Computed values

CuPdO₂ (I4₁/amd, no. 141)
functional: r2SCAN+U
calculated least direct gap: 0.14 eV

MgB₂O₄ (I4̄, no. 82)
functional: HSE06
calculated least direct gap: 8.90 eV